Computed values

According to N12, tetragonal LaLuScCd$_3$ [I4/mmm, #139] (remark: doubtful: it includes the strain energy of another functional's geometry) has an E$_{form}$ of -0.26 eV atom⁻¹. At the DD-r²SCANH level, trigonal Rb$_3$ClBr$_2$ [P$\bar{3}$m1, #164] (at the lattice parameters of Cs$_3$ClBr$_2$) shows a calculated E$_g$ (direct) of 7.316 eV.